Q: What does DFT (PBEsol) give for Sc2N (I41/amd, tetragonal)?
A: The V/N is 15.5 A^3/atom.